Computed values

MgPtAu (Cm, no. 8)
functional: r²SCAN
formation energy per atom: -0.6 eV per atom

Sc$_{3}$RhPt$_{3}$ (R-3, no. 148)
functional: r²SCAN
real part of the relative permittivity at 633 nm: -3.2
ε$_{2}$ at 633 nm: 16

ScZrNi2 (Amm2)
functional: r²SCAN
formation energy per atom: -0.4 eV per atom

K$_{4}$UO$_{2}$(PO$_{4}$)$_{2}$ (P4$_{2}$/nmc, no. 137)
functional: r2SCAN shifted to the HSE06 gap
photon energy at which the direct absorption coefficient reaches 1 μm⁻¹: 4.36 eV
calculated absorption onset energy minus bandgap: 0.22 eV
photon energy at which the direct absorption coefficient reaches 10 μm⁻¹: 4.74 eV
absorption coefficient at 589 nm from direct transitions: 0.00 per μm
ideal PCE at 0.5 μm absorber thickness (direct transitions only): 0.0 %

CaNiSn$_{3}$ (Cmmm, no. 65)
functional: r²SCAN
number of electrons in occupied 3d states per Ni atom: 9.0
Ni 3d-band center vs. E$_{F}$ (occupied states): -1.95 eV
number of electrons in occupied 5s states per Sn atom: 1.5
Sn 5s-band center vs. E$_{F}$ (occupied states): -7.56 eV
number of electrons in occupied 5p states per Sn atom: 3.0
Sn 5p-band center vs. E$_{F}$ (occupied states): -2.90 eV

LaYS3 (P21/m)
functional: r²SCAN
elastic stiffness constant C$_{44}$: 43.9 GPa
elastic stiffness constant C$_{55}$: 30.3 GPa
elastic stiffness constant C$_{66}$: 34.5 GPa
elastic stiffness constant C$_{15}$: -5.2 GPa
elastic stiffness constant C$_{25}$: -4.1 GPa
elastic stiffness constant C$_{35}$: -0.4 GPa

BaSrTi$_{2}$N$_{4}$ (P4mm, no. 99)
functional: r²SCAN
electron effective mass m*: 0.33 m_0

CuTaF$_{6}$ (I4/m, no. 87)
functional: r²SCAN
volume per atom: 16 A^3/atom